DFT results

Ga2CuAsS2 (space group I-4m2, no. 119) was studied in DFT (r2SCAN), where its total magnetic moment per atom equals 0.00 μB per atom.